Calculated properties

At the DFT-r2SCAN level, Eu1 H1 P1 Zn1 in No. 186 shows a worst-axis ρ$_{0λ}$ of 120 ×10⁻¹⁶ Ω m² and a degree of spin polarization of the current of 62 %.

According to DFT-r2SCAN, AgBiO$_3$ (silver bismuthate) in No. 12 has a worst-axis ρ$_{0λ}$ of 554 ×10⁻¹⁶ Ω m².

According to DFT-r2SCAN, Mn6NiPt in P4/mmm has a worst-axis ρ$_{0λ}$ of 17.9 ×10⁻¹⁶ Ω m² and a degree of spin polarization of the current of -1 %.

At the DFT-r2SCAN level, Y3S2 in R-3m shows a worst-axis ρ$_{0λ}$ of 36.0 ×10⁻¹⁶ Ω m² and a degree of spin polarization of the current of 36 %.

At the DFT-r2SCAN level, B4 Mo1 V1 in No. 71 shows a worst-axis ρ$_{0λ}$ of 9.35 ×10⁻¹⁶ Ω m².

At the DFT-r2SCAN level, Ac1 Ba1 Mn1 S4 in No. 63 shows a worst-axis ρ$_{0λ}$ of 229 ×10⁻¹⁶ Ω m² and a degree of spin polarization of the current of 100 %.

According to DFT-r2SCAN, B2 Co2 Sm1 in No. 139 has a worst-axis ρ$_{0λ}$ of 18.5 ×10⁻¹⁶ Ω m².

At the DFT-r2SCAN level, C1 Cr1 Fe2 Ga1 in No. 123 shows a worst-axis ρ$_{0λ}$ of 18.2 ×10⁻¹⁶ Ω m² and a degree of spin polarization of the current of -8 %.